Calculated properties

Task: estimate the TM result for Fe2Ir3RhPt3 [Cm] (remark: not the ground state).
Answer: computed energy band gap 0.00 eV

Task: estimate the HSE12s result for the point defect Pd_{Ni} (site 1 of 2) in hafnium zirconium nickel silicide Hf₂ZrNi₂Si₃ [C2/m] (sublattice concentration 1/12).
Answer: DOS near E_F (about ±0.4 eV) 0.371 states/eV per atom

Task: estimate the LDA result for the neutral point defect Vac_{Zr} in Zr₂BTe [P6₃/mmc] (32-atom simulation cell).
Answer: DOS near E_F (about ±0.4 eV) 0.500 states/eV per atom

Task: estimate the SCAN0 result for the neutral point defect Hg_{S} (next to 2 Hg and 4 Mg) in ordered Mg₀.₇₅Hg₀.₂₅S [Cmmm] (32-atom simulation cell).
Answer: computed width of the largest electronic gap close to E_F 1.266 eV and computed occupied-unoccupied gap 0.877 eV

Q: What does r²SCAN give for a neutral Te vacancy (next to 6 Ge) in Sn2Ge2STe3 [R3m] (32-atom cell, from the pure elements)?
A: The ΔE_f is 2.17 eV.

Task: estimate the LDA result for the neutral point defect Liᵢ in CaSb₂O₄ [C2/m] (supercell size: 28 atoms, reference: pure elements) (remark: doubtful: it includes the strain energy of another functional's geometry).
Answer: ΔE_f -0.49 eV

Task: estimate the r²SCAN+rVV10 result for the point defect Hf_{Sn} in tetragonal SnO (sublattice concentration 1/16).
Answer: DOS near E_F (about ±0.4 eV) 0.115 states/eV per atom

Task: estimate the r²SCAN result for a neutral V vacancy (11-fold site) in V5Ga3 [Fmmm] (32-atom cell, V-rich).
Answer: ΔE_f 1.64 eV

Q: What does HSE06 give for the yttrium zirconium oxide Y₂ZrO₅ [C2/c]?
A: The computed width of the largest electronic gap close to E_F is 5.888 eV and the computed occupied-unoccupied gap is 5.888 eV.

Q: What does r²SCAN give for a neutral Fe vacancy (next to 1 Co and 5 Fe) in Nb3Fe7CoAl [P3m1] (36-atom cell, from the pure elements) (remark: not the ground state)?
A: The ΔE_f is 2.27 eV.

Task: estimate the GGA-PBEsol result for a (110)-oriented surface of Heusler Co₂MnGa [Fm3̄m] (8.0 Å slab).
Answer: net spin moment 1.08 μB/atom

Task: estimate the r²SCAN result for Bi substituting for W in W2B [I4/mcm] (1 in 16).
Answer: ΔE_sub 5.54 eV

Q: What does r²SCAN give for the molybdenum tungsten oxide MoW₂O₈ [Amm2]?
A: The DOS near E_F (about ±0.4 eV) is 0.281 states/eV per atom.

Task: estimate the LDA result for the point defect Ru_{Ir} (5-fold site) in iridium germanide Ir₅Ge₇ [I4mm] (sublattice concentration 1/15) (remark: doubtful: it includes the strain energy of another functional's geometry).
Answer: ΔE_sub 0.32 eV

Q: What does r²SCAN give for Pt₄Ag intermetallic [I4/m]?
A: The V/N is 15.6 Å³ per atom.

Task: estimate the HSEsol result for a (001)-oriented surface of cesium zinc bromide CsZnBr₃ [C2/m] (5.8 Å slab).
Answer: ionization potential 7.35 eV